r2SCAN run on WTi2SiO8 (Pm) finished: enthalpy of formation = -2.86 eV atom⁻¹
LDA run on Sn₃SiS₈ (Immm) (remark: doubtful: it includes the strain energy of another functional's geometry) finished: enthalpy of formation = -0.33 eV atom⁻¹
SevenNet-l3i5 (machine-learned potential) run on Fe8Co7Pt (P4/mmm) finished: enthalpy of formation = -0.09 eV atom⁻¹
PBE+U run on Sb₄CoNi₃O₁₂ (P1̄) finished: enthalpy of formation = -1.56 eV atom⁻¹
PBE run on Fe₃Co₂Ni (P4/mmm) finished: enthalpy of formation = -0.01 eV atom⁻¹
PBEsol run on Ta₂F (Fmmm) finished: enthalpy of formation = -0.81 eV atom⁻¹
LAK run on Hf₂ZrSiO₈ (C222) (remark: doubtful: it includes the strain energy of another functional's geometry) finished: enthalpy of formation = -3.51 eV atom⁻¹
r2SCAN run on RuCoVSi₆ (P3m1) (remark: doubtful: it includes the strain energy of another functional's geometry) finished: enthalpy of formation = -0.25 eV atom⁻¹
PBE run on Mg₃Cd₂Zn₃O₈ (P3m1) finished: enthalpy of formation = -1.73 eV atom⁻¹
PBE run on ZrCrN₂ (P3̄m1) (remark: not the ground state) finished: enthalpy of formation = -0.82 eV atom⁻¹
PET-OMat-S+D3(BJ) (machine-learned potential) run on cubic Rb₂SnBr₆ finished: enthalpy of formation = -1.51 eV atom⁻¹
MACE-MPA-0 (machine-learned potential) run on Ga₅InP₂As₄ (R3) finished: enthalpy of formation = -0.34 eV atom⁻¹